Relaxed structures from a DFT study of interstitial H in amorphous In-Sn-Zn oxide (In:Sn:Zn = 1:1:1)

They can include metastable forms and reference structures, such as a clean host or a free molecule. Learned potentials proposed many of the starting structures, and made any amorphous part.

A periodic cell (HIn20O90Sn20Zn20, charge +1), relaxed in HSE06:
151
Lattice="12.3963 0 0 0 12.3963 0 0 0 12.3963" pbc="T T T"
O 11.421 1.255 0.039
O 2.779 4.779 0.003
O 7.309 1.27 0.104
Sn 8.849 8.155 0.135
Sn 5.54 8.767 0.278
O 1.636 2.407 0.37
O 11.923 4.99 0.495
O 6.491 4.321 0.599
O 0.466 7.444 0.626
O 7.576 9.62 0.599
O 9.219 6.263 0.698
O 5.066 10.604 0.665
O 4.328 1.823 0.755
In 7.913 11.682 1.059
Zn 6.109 2.528 1.156
O 12.129 10.27 1.17
Sn 1.181 4.196 1.315
In 2.456 7.705 1.444
O 3.01 11.925 1.394
O 9.528 2.318 1.511
In 7.31 5.752 1.691
Zn 11.222 6.713 1.686
O 4.58 7.908 1.842
Zn 1.373 11.005 1.782
O 9.967 11.902 1.79
O 9.947 8.366 1.989
In 2.875 1.405 2.296
In 11.264 1.478 2.264
O 1.94 5.866 2.301
O 2.236 9.407 2.649
In 4.569 11.081 2.632
O 6.565 11.932 2.601
O 0.844 0.408 2.655
O 12.25 3.346 2.65
O 2.529 3.386 2.748
In 10.659 10.211 2.74
O 7.035 7.491 2.815
Zn 8.369 2.807 2.899
O 6.335 2.553 3.099
H 11.484 4.897 3.172
O 8.015 4.65 3.332
O 5.07 5.466 3.398
O 11.116 5.782 3.386
Zn 8.609 8.281 3.544
Sn 5.23 7.515 3.693
O 4.282 0.526 3.785
Sn 3.09 5.104 3.781
O 8.943 10.13 3.99
Sn 6.488 0.806 4.129
O 4.773 9.613 4.115
O 8.448 1.429 4.321
Zn 0.86 3.186 4.261
O 3.261 7.226 4.286
O 11.892 10.641 4.295
O 11.242 1.119 4.39
In 9.458 5.339 4.618
Sn 2.569 9.119 4.633
Sn 0.564 12.361 4.603
In 5.982 3.998 4.734
O 1.439 4.927 4.973
O 2.168 11.043 5.025
O 8.876 7.212 5.142
O 1.589 1.658 5.172
O 3.875 3.787 5.159
O 0.758 8.466 5.333
Zn 3.672 1.598 5.524
O 10.231 3.674 5.471
O 6.885 11.752 5.578
O 5.72 1.902 5.658
O 5.636 7.364 5.65
Sn 9.832 1.666 5.806
Zn 0.681 6.565 5.755
Sn 8.727 10.592 5.876
O 7.301 5.043 6.044
In 5.517 10.149 6.121
Sn 12.074 9.944 6.216
O 7.378 9.247 6.436
O 3.622 9.266 6.508
O 0.12 11.915 6.52
Sn 7.444 7.153 6.552
Zn 2.675 4.575 6.709
O 10.243 9.568 6.708
Zn 11.683 3.992 6.82
O 9.426 12.229 6.766
O 11.688 5.948 6.961
O 8.302 2.185 7.096
O 2.123 6.634 7.125
Zn 2.595 10.931 7.084
O 2.916 0.52 7.188
O 11.3 2.003 7.243
In 0.941 1.399 7.326
In 6.57 0.98 7.358
In 4.166 7.206 7.352
O 1.222 3.523 7.515
O 4.401 5.082 7.557
In 8.302 4.15 7.669
O 0.932 9.782 7.82
O 5.394 11.431 7.836
O 8.7 6.414 7.954
O 6.197 7.506 8.165
O 5.04 2.067 8.385
O 10.236 4.243 8.416
Sn 10.569 6.204 8.596
In 1.236 7.784 8.681
O 11.296 8.061 8.772
In 9.435 12.268 8.914
O 8.454 10.342 9.014
In 3.818 0.44 9.078
Sn 5.066 3.984 9.058
O 7.386 0.41 9.243
O 0.662 0.558 9.217
Zn 11.027 2.695 9.193
O 7.031 4.259 9.245
O 3.341 7.774 9.23
Zn 1.351 4.211 9.326
O 2.799 10.953 9.365
Sn 9.952 9.216 9.638
In 6.465 10.848 9.551
O 11.066 10.911 9.562
Sn 0.741 10.971 9.582
O 3.223 4.063 9.935
O 1.285 6.087 9.995
O 10.048 1.386 10.075
Sn 6.595 7.314 10.088
O 0.161 3.08 10.331
O 5.297 5.83 10.359
O 8.512 7.896 10.423
Zn 3.267 9.333 10.368
O 1.038 9.15 10.461
O 10.78 6.088 10.557
O 5.737 9.121 10.566
O 5.149 12.153 10.628
Zn 6.413 1.276 10.727
O 2.809 1.313 10.773
In 3.29 6.228 10.795
O 5.381 2.953 10.904
Sn 0.732 1.377 11.177
Zn 7.105 4.116 11.216
O 8.957 3.536 11.375
Zn 0.093 6.206 11.466
O 0.631 11.753 11.499
O 10.391 9.219 11.64
Sn 3.486 2.992 11.717
O 9.089 12.004 11.693
Zn 10.136 4.87 11.938
Sn 9.337 1.692 11.973
O 3.524 8.096 11.955
Zn 0.006 9.008 12.081
O 6.787 7.23 12.247
In 11.015 11.501 12.238
Zn 4.125 12.242 12.235

A periodic cell (HIn20O90Sn20Zn20, charge +1), relaxed in r2SCAN:
151
Lattice="12.3963 0 0 0 12.3963 0 0 0 12.3963" pbc="T T T"
O 7.285 1.276 0.034
Sn 8.979 8.201 0.054
Sn 5.507 8.685 0.116
O 1.644 2.312 0.398
O 9.091 6.245 0.351
O 0.539 7.385 0.563
O 7.574 9.5 0.588
O 5.142 10.541 0.633
O 4.316 1.747 0.699
O 6.389 4.235 0.706
O 11.901 5.048 0.715
In 7.853 11.598 1.006
O 12.138 10.185 1.148
Zn 6.084 2.373 1.19
Zn 10.267 4.1 1.204
Sn 1.19 4.109 1.358
In 2.508 7.628 1.432
O 3.028 11.845 1.357
In 7.363 5.798 1.51
O 9.494 2.205 1.562
Zn 1.389 10.916 1.729
O 9.953 11.797 1.73
O 4.625 7.78 1.774
Zn 11.657 6.772 1.949
O 9.98 8.276 1.901
In 11.228 1.213 2.229
In 2.803 1.348 2.251
O 1.901 5.815 2.321
O 12.144 3.14 2.492
O 6.513 12.029 2.525
O 0.838 0.268 2.639
O 8.864 4.682 2.624
O 2.219 9.338 2.638
In 4.583 11.03 2.602
O 2.594 3.346 2.699
In 10.69 10.121 2.713
O 7.055 7.298 2.886
Zn 8.306 2.851 2.96
O 6.351 2.665 3.095
Zn 8.621 8.266 3.422
O 5 5.299 3.602
O 11.326 6.326 3.735
Sn 5.191 7.373 3.663
O 4.229 0.532 3.78
Sn 2.981 4.991 3.853
O 8.907 10.143 3.878
Sn 6.374 0.906 4.093
O 4.762 9.542 4.076
O 3.215 7.17 4.234
O 8.387 1.499 4.34
O 11.925 10.52 4.288
O 11.166 0.996 4.357
Zn 0.148 3.199 4.384
In 9.591 5.395 4.469
Sn 2.559 9.059 4.63
Sn 0.545 12.306 4.614
O 1.213 4.828 4.89
O 9.009 7.33 5.048
O 2.18 11.004 5.038
O 1.389 1.705 5.156
O 10.615 3.68 5.247
Zn 0.177 6.481 5.191
In 5.786 4.076 5.293
O 3.657 3.775 5.431
Zn 3.495 1.616 5.522
O 0.812 8.333 5.478
O 6.813 11.819 5.476
O 7.681 5.063 5.632
O 5.635 7.181 5.618
O 5.598 1.926 5.696
Sn 9.78 1.731 5.782
Sn 8.677 10.647 5.771
In 5.45 10.27 6.049
Sn 12.035 9.85 6.224
O 7.296 9.297 6.252
Sn 7.513 7.246 6.364
O 3.634 9.253 6.5
O 0.082 11.825 6.533
Zn 2.25 4.525 6.613
O 10.16 9.623 6.696
O 9.227 12.318 6.708
Zn 11.585 3.857 7.011
O 8.231 2.414 7.057
O 2.566 6.306 7.134
Zn 2.552 10.911 7.092
O 2.851 0.556 7.161
O 11.153 1.877 7.225
O 12.1 6.077 7.156
In 6.618 1.016 7.338
In 0.799 1.34 7.329
In 4.307 7.341 7.41
O 5.887 4.557 7.47
O 1.041 3.443 7.607
In 8.07 4.385 7.73
O 8.773 6.525 7.749
O 0.916 9.684 7.799
O 5.385 11.481 7.811
O 6.303 7.55 8.071
O 10.164 4.293 8.324
In 1.186 7.534 8.323
Sn 10.601 6.282 8.464
O 5.184 2.019 8.599
O 11.265 8.135 8.737
In 9.493 0.042 8.828
O 8.435 10.432 8.863
In 3.823 0.42 9.033
O 3.161 7.836 9.135
O 7.416 0.443 9.225
O 0.586 0.543 9.231
Sn 5.144 3.987 9.203
O 2.77 10.959 9.259
Zn 1.291 4.174 9.364
Sn 9.893 9.302 9.521
In 6.477 10.827 9.533
Sn 0.707 10.932 9.545
O 11.025 11.003 9.519
O 3.196 3.995 9.786
O 7.505 5.128 9.771
O 9.9 1.617 10.031
Zn 10.728 3.359 9.971
O 5.001 5.91 9.958
O 1.122 6.063 9.966
Sn 6.689 7.066 9.99
Zn 3.09 9.325 10.325
O 10.69 5.902 10.405
O 8.547 7.949 10.381
O 1.031 9.153 10.439
O 0.167 3.155 10.53
O 5.796 9.018 10.458
Zn 6.371 1.362 10.633
O 5.165 12.154 10.616
O 2.777 1.304 10.709
In 3.108 6.269 10.708
O 5.42 3.109 11.004
Zn 8.941 5.254 11.047
Sn 0.7 1.332 11.163
Zn 12.267 6.04 11.479
O 10.47 9.261 11.542
O 0.658 11.702 11.498
O 9.048 11.941 11.639
Sn 3.448 2.957 11.675
O 9.625 3.598 11.728
O 3.482 8.093 11.896
Sn 9.286 1.624 11.958
Zn 0.081 8.955 12.041
H 6.213 4.278 12.146
O 6.609 7.045 12.117
In 11.006 11.398 12.159
Zn 4.168 12.178 12.221
O 2.693 4.747 12.31
O 11.371 1.15 12.391

A periodic cell (HIn20O90Sn20Zn20, charge +1), relaxed in HSE06:
151
Lattice="12.3963 0 0 0 12.3963 0 0 0 12.3963" pbc="T T T"
O 7.306 1.286 0.016
Sn 8.963 8.223 0.071
Sn 5.49 8.671 0.108
O 1.645 2.308 0.383
O 9.085 6.277 0.362
O 0.541 7.391 0.578
O 7.568 9.519 0.595
O 5.102 10.505 0.636
O 4.308 1.74 0.679
O 6.366 4.263 0.706
O 11.931 5.039 0.719
In 7.892 11.601 1.028
Zn 6.083 2.382 1.153
Zn 10.295 4.08 1.203
O 12.142 10.211 1.162
Sn 1.211 4.093 1.351
In 2.513 7.615 1.434
O 3.042 11.842 1.387
In 7.378 5.796 1.509
O 9.517 2.197 1.559
O 4.619 7.771 1.774
Zn 1.4 10.91 1.784
O 9.971 11.806 1.753
O 9.967 8.304 1.907
Zn 11.661 6.761 1.96
In 11.247 1.214 2.233
In 2.823 1.343 2.247
O 1.939 5.791 2.304
O 12.163 3.134 2.483
O 6.53 12.023 2.517
O 8.87 4.68 2.622
O 2.2 9.304 2.642
In 4.614 11.036 2.601
O 0.85 0.279 2.657
O 2.598 3.332 2.7
In 10.69 10.127 2.724
O 7.035 7.288 2.872
Zn 8.319 2.84 2.951
O 6.376 2.625 3.051
Zn 8.595 8.28 3.415
O 4.991 5.295 3.643
O 11.312 6.321 3.746
Sn 5.184 7.364 3.658
O 4.253 0.536 3.774
Sn 2.986 4.977 3.85
O 8.904 10.152 3.88
Sn 6.386 0.908 4.084
O 4.759 9.55 4.064
O 3.22 7.175 4.23
O 11.924 10.542 4.286
O 11.17 1.007 4.36
O 8.389 1.507 4.355
Zn 0.146 3.199 4.38
In 9.574 5.393 4.468
Sn 2.568 9.062 4.619
Sn 0.543 12.315 4.621
O 1.221 4.838 4.876
O 8.968 7.314 5.027
O 2.172 10.996 5.023
O 1.38 1.701 5.168
Zn 0.177 6.493 5.19
O 10.6 3.688 5.254
In 5.773 4.085 5.338
O 3.653 3.771 5.434
O 0.817 8.353 5.448
Zn 3.499 1.614 5.523
O 6.812 11.818 5.456
O 7.657 5.063 5.647
O 5.644 7.22 5.609
O 5.622 1.937 5.682
Sn 9.774 1.729 5.788
Sn 8.68 10.652 5.764
In 5.463 10.272 6.031
Sn 12.047 9.853 6.21
O 7.307 9.309 6.274
Sn 7.509 7.253 6.367
O 3.645 9.266 6.48
O 0.118 11.812 6.535
Zn 2.237 4.534 6.604
O 10.175 9.635 6.636
O 9.217 12.314 6.713
Zn 11.563 3.84 7.02
O 8.238 2.421 7.068
O 2.591 6.31 7.129
Zn 2.534 10.915 7.08
O 2.851 0.567 7.164
O 11.157 1.867 7.205
O 12.116 6.138 7.188
In 6.613 1.036 7.339
In 0.801 1.344 7.332
In 4.305 7.374 7.396
O 5.9 4.521 7.501
O 1.025 3.452 7.6
In 8.076 4.395 7.736
O 8.788 6.518 7.716
O 0.891 9.653 7.801
O 5.386 11.471 7.793
O 6.297 7.516 8.073
O 10.171 4.314 8.329
In 1.197 7.511 8.307
Sn 10.597 6.302 8.47
O 5.172 2.006 8.602
In 9.468 0.024 8.836
O 11.21 8.155 8.751
O 8.431 10.428 8.904
In 3.813 0.408 9.029
O 3.163 7.826 9.127
O 7.398 0.427 9.206
O 0.581 0.534 9.22
Sn 5.129 3.969 9.211
O 2.74 10.959 9.24
Zn 1.29 4.169 9.367
In 6.457 10.816 9.51
Sn 0.684 10.929 9.533
O 11.012 11.002 9.514
Sn 9.88 9.31 9.574
O 3.197 3.985 9.777
O 7.541 5.165 9.772
O 9.863 1.604 10.03
Zn 10.715 3.337 9.964
O 5.018 5.883 9.982
O 1.148 6.065 9.97
Sn 6.69 7.062 9.997
Zn 3.046 9.31 10.317
O 10.712 5.913 10.4
O 8.539 7.958 10.408
O 0.16 3.128 10.504
O 5.806 9.01 10.456
O 1.012 9.174 10.453
Zn 6.366 1.341 10.63
O 5.15 12.136 10.603
O 2.763 1.311 10.688
In 3.126 6.259 10.7
O 5.407 3.099 11
Zn 8.972 5.275 11.059
Sn 0.7 1.326 11.15
Zn 12.286 6.043 11.482
O 0.639 11.711 11.476
O 10.455 9.279 11.572
Sn 3.44 2.941 11.662
O 9.629 3.596 11.729
O 9.072 11.95 11.677
O 3.478 8.067 11.894
Sn 9.298 1.626 11.963
O 6.604 7.056 12.119
Zn 0.077 8.968 12.067
H 6.188 4.323 12.154
In 11.02 11.414 12.183
Zn 4.176 12.16 12.23
O 2.693 4.72 12.292
O 11.379 1.156 12.389

A periodic cell (HIn20O90Sn20Zn20, charge +1), relaxed in r2SCAN:
151
Lattice="12.3963 0 0 0 12.3963 0 0 0 12.3963" pbc="T T T"
O 11.392 1.204 0.006
O 2.775 4.789 0.03
O 7.315 1.327 0.099
Sn 5.549 8.748 0.25
O 1.656 2.361 0.395
O 0.455 7.393 0.506
O 7.571 9.656 0.473
O 9.368 6.354 0.603
O 6.713 4.337 0.678
O 11.855 4.982 0.651
O 5.104 10.598 0.672
O 4.382 1.819 0.786
Zn 10.027 4.332 0.888
In 7.837 11.7 0.969
O 12.093 10.239 1.135
Zn 6.117 2.595 1.224
O 3.018 11.909 1.345
Sn 1.174 4.17 1.363
In 2.436 7.658 1.383
O 9.574 2.429 1.493
Zn 11.236 6.856 1.603
In 7.529 5.84 1.696
Zn 1.376 10.962 1.666
O 9.906 11.928 1.707
O 4.581 7.807 1.8
O 9.862 8.494 1.901
In 11.271 1.362 2.2
In 2.795 1.4 2.261
O 1.871 5.878 2.333
O 0.851 0.298 2.612
O 12.284 3.171 2.592
O 2.635 3.408 2.647
O 2.202 9.364 2.598
In 4.551 11.098 2.635
O 6.539 11.999 2.566
In 10.622 10.281 2.733
O 8.987 4.801 2.891
O 7.029 7.462 2.86
Zn 8.45 2.949 3.021
O 6.436 2.733 3.185
O 4.989 5.373 3.521
O 11.423 6.575 3.521
Zn 8.644 8.261 3.528
Sn 5.175 7.433 3.671
O 4.263 0.573 3.765
Sn 2.971 5.027 3.817
H 11.819 7.348 3.951
Sn 6.484 0.866 4.105
O 4.741 9.577 4.087
O 8.981 10.091 4.066
O 8.478 1.421 4.226
O 11.188 0.897 4.279
O 3.205 7.18 4.326
O 11.907 10.528 4.308
Zn 0.323 3.222 4.443
Sn 2.547 9.091 4.593
Sn 0.573 12.29 4.577
In 10.023 5.466 4.662
In 5.753 3.95 4.976
O 1.32 4.853 4.99
O 2.227 11.039 4.973
O 8.882 7.136 5.097
O 1.427 1.678 5.156
O 10.668 3.541 5.159
O 3.684 3.659 5.242
O 0.73 8.391 5.34
Zn 3.543 1.557 5.476
O 5.581 7.299 5.624
O 6.867 11.76 5.554
Sn 9.875 1.596 5.694
O 5.658 1.873 5.677
Zn 0.688 6.491 5.815
O 7.265 4.978 5.983
Sn 8.688 10.553 5.952
In 5.477 10.158 6.113
Sn 12.052 9.877 6.255
O 7.324 9.188 6.383
Sn 7.406 7.083 6.463
O 3.591 9.236 6.506
O 0.161 11.828 6.518
O 11.376 5.896 6.573
O 9.441 12.212 6.704
Zn 2.621 4.486 6.778
O 8.299 2.187 6.928
O 10.218 9.518 6.876
Zn 11.633 3.795 6.963
Zn 2.573 10.928 7.054
O 2.904 0.524 7.154
O 11.224 1.823 7.17
O 2.047 6.51 7.216
In 6.585 0.954 7.34
In 0.876 1.371 7.315
In 4.124 7.159 7.317
O 4.448 5.013 7.498
O 1.135 3.515 7.599
In 8.238 4.104 7.636
O 0.962 9.743 7.825
O 8.611 6.394 7.933
O 5.432 11.455 7.853
O 6.159 7.466 8.1
O 10.204 4.178 8.259
Sn 10.523 6.195 8.404
O 5.112 2.085 8.453
In 9.599 0.166 8.813
In 1.242 7.779 8.779
O 11.353 7.991 8.756
O 8.493 10.5 8.835
In 3.84 0.458 9.057
Sn 5.098 4.024 9.12
O 7.476 0.533 9.233
O 0.724 0.585 9.225
O 3.358 7.749 9.21
O 7.107 4.224 9.32
O 2.864 10.952 9.321
Zn 1.313 4.227 9.396
Sn 9.983 9.32 9.388
O 11.112 11.018 9.468
In 6.579 10.931 9.578
Sn 0.806 10.987 9.583
O 3.218 4.069 9.936
O 10.07 1.699 10.048
Sn 6.624 7.334 10.012
Zn 10.645 3.639 10.133
O 1.262 6.092 10.096
O 10.821 5.691 10.282
O 5.306 5.85 10.338
O 8.545 7.989 10.273
Zn 3.464 9.354 10.277
O 0.16 3.206 10.529
O 1.079 9.178 10.46
O 5.725 9.154 10.505
O 5.218 12.203 10.635
Zn 6.418 1.386 10.672
O 2.842 1.314 10.775
In 3.276 6.224 10.82
O 5.422 3.052 10.988
Sn 0.715 1.404 11.158
Zn 7.268 4.175 11.269
Zn 12.269 6.031 11.451
O 10.438 9.268 11.463
O 0.655 11.759 11.503
O 9.173 3.674 11.568
O 9.067 12.017 11.575
Sn 3.493 2.994 11.751
Sn 9.323 1.674 11.935
O 3.561 8.125 11.917
Zn 0.013 8.985 12.023
In 10.99 11.441 12.142
O 6.864 7.242 12.177
Zn 4.172 12.263 12.229
Sn 8.898 8.22 12.39

A periodic cell (HIn20O90Sn20Zn20, charge +1), relaxed in HSE06:
151
Lattice="12.3963 0 0 0 12.3963 0 0 0 12.3963" pbc="T T T"
O 11.402 1.207 0.004
O 2.775 4.77 0.019
Sn 8.879 8.228 0.018
O 7.338 1.321 0.083
Sn 5.534 8.745 0.258
O 1.66 2.359 0.381
O 0.464 7.397 0.506
O 7.572 9.665 0.496
O 9.356 6.368 0.606
O 6.738 4.338 0.679
O 11.878 4.979 0.653
O 5.095 10.582 0.688
O 4.379 1.82 0.771
Zn 10.043 4.327 0.868
In 7.872 11.701 0.983
O 12.104 10.254 1.137
Zn 6.122 2.594 1.214
Sn 1.192 4.157 1.356
In 2.439 7.647 1.396
O 3.034 11.905 1.372
O 9.593 2.419 1.485
Zn 11.247 6.86 1.603
In 7.542 5.833 1.703
Zn 1.39 10.951 1.727
O 9.924 11.927 1.723
O 4.579 7.815 1.81
O 9.863 8.496 1.909
In 11.286 1.366 2.202
In 2.807 1.397 2.255
O 1.899 5.857 2.319
O 0.861 0.306 2.628
O 12.306 3.164 2.58
O 2.64 3.397 2.649
O 2.182 9.331 2.611
In 4.585 11.115 2.644
O 6.555 12.029 2.553
In 10.626 10.274 2.733
O 8.99 4.801 2.891
O 7.018 7.436 2.869
Zn 8.471 2.941 3.016
O 6.452 2.728 3.186
O 4.977 5.378 3.536
O 11.421 6.582 3.525
Zn 8.629 8.261 3.535
Sn 5.168 7.43 3.675
O 4.279 0.58 3.758
Sn 2.975 5.016 3.815
H 11.815 7.352 3.951
O 8.975 10.095 4.049
Sn 6.502 0.87 4.109
O 4.742 9.588 4.078
O 8.485 1.424 4.238
O 11.19 0.917 4.281
O 3.208 7.189 4.317
O 11.902 10.551 4.299
Zn 0.328 3.22 4.436
Sn 2.553 9.093 4.596
Sn 0.566 12.303 4.583
In 10.026 5.47 4.652
In 5.756 3.939 4.959
O 1.333 4.861 4.984
O 2.207 11.03 4.97
O 8.857 7.107 5.093
O 1.428 1.673 5.161
O 10.657 3.557 5.151
O 3.697 3.67 5.245
O 0.734 8.409 5.33
Zn 3.546 1.556 5.474
O 6.869 11.753 5.529
O 5.583 7.33 5.626
Sn 9.872 1.6 5.706
O 5.67 1.87 5.669
Zn 0.693 6.501 5.817
Sn 8.699 10.563 5.926
O 7.212 4.985 6.009
In 5.495 10.148 6.097
Sn 12.06 9.889 6.237
O 7.343 9.199 6.38
Sn 7.397 7.09 6.467
O 3.605 9.247 6.491
O 0.167 11.829 6.512
O 11.381 5.905 6.586
O 9.404 12.221 6.727
Zn 2.619 4.499 6.778
O 10.228 9.542 6.81
O 8.285 2.202 6.91
Zn 11.624 3.808 6.961
Zn 2.572 10.93 7.049
O 11.243 1.842 7.132
O 2.899 0.532 7.161
O 2.05 6.544 7.216
In 6.584 0.962 7.338
In 0.876 1.379 7.315
In 4.128 7.17 7.333
O 4.425 5.031 7.535
O 1.136 3.52 7.599
In 8.215 4.109 7.629
O 0.941 9.738 7.824
O 5.439 11.45 7.827
O 8.603 6.396 7.922
O 6.164 7.485 8.109
O 10.174 4.186 8.239
Sn 10.505 6.196 8.394
O 5.109 2.083 8.457
In 9.561 0.105 8.85
In 1.24 7.782 8.781
O 11.307 7.996 8.756
O 8.493 10.473 8.901
In 3.826 0.463 9.056
Sn 5.095 4.02 9.124
O 7.454 0.506 9.223
O 0.711 0.578 9.213
O 3.354 7.754 9.216
O 7.093 4.202 9.312
O 2.842 10.96 9.316
Zn 1.32 4.222 9.403
Sn 9.973 9.302 9.456
O 11.102 10.991 9.47
In 6.548 10.924 9.552
Sn 0.787 10.988 9.565
O 3.229 4.074 9.944
O 10.038 1.667 10.039
Sn 6.608 7.361 10.023
Zn 10.639 3.612 10.096
O 1.282 6.1 10.095
O 10.857 5.669 10.244
O 5.316 5.864 10.334
O 8.533 7.971 10.304
Zn 3.415 9.351 10.289
O 1.07 9.187 10.449
O 0.154 3.181 10.508
O 5.727 9.165 10.516
O 5.196 12.195 10.622
Zn 6.407 1.372 10.672
O 2.825 1.335 10.75
In 3.287 6.22 10.816
O 5.415 3.049 10.987
Sn 0.718 1.399 11.145
Zn 7.282 4.168 11.264
Zn 12.281 6.017 11.444
O 10.427 9.257 11.494
O 0.641 11.765 11.475
O 9.189 3.656 11.56
O 9.098 12.015 11.604
Sn 3.491 2.987 11.741
Sn 9.339 1.667 11.935
O 3.56 8.11 11.929
Zn 0.023 8.995 12.033
O 6.845 7.266 12.186
In 11.011 11.454 12.166
Zn 4.189 12.251 12.246

A periodic cell (HIn20O90Sn20Zn20, charge +1), relaxed in r2SCAN:
151
Lattice="12.3963 0 0 0 12.3963 0 0 0 12.3963" pbc="T T T"
O 7.295 1.338 0.009
Sn 8.974 8.186 0.034
Sn 5.506 8.684 0.112
O 9.07 6.215 0.308
O 1.65 2.306 0.406
O 0.546 7.374 0.55
O 7.579 9.491 0.586
O 5.143 10.536 0.63
O 4.315 1.734 0.7
O 11.895 5.039 0.704
Zn 6.087 2.507 1.033
In 7.867 11.586 1.032
O 5.799 4.477 1.133
O 12.146 10.171 1.133
Zn 10.259 4.099 1.171
Sn 1.189 4.104 1.359
In 7.338 5.785 1.427
In 2.503 7.621 1.432
O 3.033 11.838 1.354
O 9.514 2.203 1.541
Zn 1.394 10.912 1.719
O 9.974 11.789 1.735
O 4.62 7.769 1.769
Zn 11.672 6.756 1.939
O 9.975 8.254 1.876
H 5.354 4.559 2.007
In 11.242 1.21 2.215
In 2.816 1.347 2.249
O 1.87 5.818 2.338
O 12.154 3.136 2.491
O 6.527 11.964 2.55
O 0.846 0.262 2.635
O 8.834 4.668 2.567
O 2.217 9.332 2.642
In 4.579 11.012 2.6
O 2.611 3.355 2.7
In 10.7 10.094 2.699
Zn 8.29 2.827 2.918
O 7.044 7.267 2.865
O 6.355 2.6 2.993
Zn 8.599 8.253 3.393
O 4.956 5.269 3.609
O 11.305 6.317 3.718
Sn 5.191 7.362 3.656
O 4.229 0.513 3.782
Sn 2.931 4.995 3.884
O 8.909 10.126 3.852
Sn 6.366 0.907 4.064
O 4.76 9.524 4.077
O 3.213 7.162 4.236
O 11.184 1.026 4.348
O 8.383 1.504 4.326
O 11.916 10.53 4.281
Zn 0.121 3.182 4.388
In 9.559 5.38 4.422
Sn 2.555 9.051 4.636
Sn 0.549 12.307 4.609
O 1.172 4.819 4.913
O 8.995 7.315 5.023
O 2.173 10.995 5.049
O 1.398 1.702 5.156
O 10.591 3.689 5.24
Zn 0.137 6.484 5.188
In 5.747 4.105 5.361
Zn 3.49 1.621 5.521
O 3.627 3.793 5.463
O 0.796 8.332 5.466
O 6.814 11.835 5.476
O 7.669 5.049 5.618
O 5.629 7.127 5.611
O 5.593 1.945 5.675
Sn 8.676 10.645 5.741
Sn 9.779 1.737 5.762
In 5.447 10.286 6.04
O 7.287 9.294 6.21
Sn 12.033 9.857 6.217
Sn 7.51 7.245 6.348
O 3.641 9.254 6.5
O 0.072 11.835 6.527
Zn 2.226 4.55 6.646
O 10.155 9.616 6.673
O 9.255 12.308 6.672
Zn 11.587 3.872 7.002
O 8.238 2.399 7.053
O 12.079 6.049 7.138
O 2.542 6.342 7.12
Zn 2.566 10.917 7.098
O 2.863 0.569 7.17
O 11.154 1.893 7.209
In 6.61 1.026 7.328
In 0.8 1.344 7.327
In 4.302 7.343 7.418
O 5.891 4.559 7.502
O 1.041 3.441 7.63
In 8.078 4.377 7.7
O 8.766 6.52 7.738
O 0.92 9.697 7.789
O 5.383 11.494 7.805
O 6.307 7.576 8.053
O 10.156 4.289 8.331
In 1.182 7.553 8.342
Sn 10.598 6.281 8.451
O 5.244 2.04 8.663
O 11.272 8.135 8.705
In 9.506 0.037 8.785
O 8.441 10.422 8.843
In 3.832 0.444 9.041
O 3.16 7.845 9.139
O 7.437 0.431 9.203
O 0.587 0.548 9.229
Sn 5.252 4.026 9.302
O 2.776 10.971 9.261
Zn 1.342 4.153 9.387
Sn 9.903 9.3 9.506
In 6.487 10.836 9.524
Sn 0.713 10.939 9.539
O 11.028 11.002 9.512
O 7.467 5.109 9.744
O 3.257 4.025 9.814
Zn 10.744 3.32 9.938
O 5.004 5.967 9.945
O 9.931 1.58 10.023
O 1.127 6.055 9.958
Sn 6.692 7.094 9.97
Zn 3.096 9.336 10.325
O 10.679 5.934 10.397
O 8.555 7.941 10.355
O 1.025 9.147 10.418
O 0.173 3.158 10.533
O 5.805 9.03 10.453
Zn 6.379 1.369 10.598
O 5.176 12.157 10.614
O 2.78 1.341 10.694
In 3.111 6.271 10.715
Zn 8.939 5.236 10.987
O 5.46 3.112 11.095
Sn 0.716 1.333 11.166
Zn 12.27 6.01 11.463
O 10.468 9.254 11.527
O 0.665 11.699 11.492
Sn 3.472 2.976 11.691
O 9.607 3.59 11.695
O 9.033 11.934 11.662
Sn 9.295 1.613 11.942
O 3.483 8.102 11.895
Zn 0.08 8.94 12.024
O 6.631 7.063 12.095
In 11.008 11.392 12.151
Zn 4.196 12.189 12.232
O 2.657 4.752 12.313
O 11.379 1.141 12.381
